Simulation summary

Sr-Mg-Pt compound SrMg₂Pt in R3m, (112̄0) slab, 13.8-Å-thick slab | optB88-vdW | E_vac − EF: 3.2 eV
La-Pt-Cu compound LaPt₃Cu₂ in P6/mmm | r²SCAN | DOS within ~0.4 eV of EF: 0.466 states/eV per atom